Simulation summary

| formula | space group | system | theory | τ_4ph⁻¹/τ_tot⁻¹ of heat-carrying modes (300 K, BTE, PBEsol) [%] | phonon mean free path at 50% cumulative lattice thermal conductivity at room temperature (BTE, PBEsol) [nm] |
|---|---|---|---|---|---|
| orthorhombic Br1 La1 Se1 | Pnma | temperature: 300 | DFT (PBEsol) | 22 | 1.5 |
| trigonal Al2 O6 U1 | P-31m | temperature: 300 | DFT (PBEsol) | 3 | 66.2 |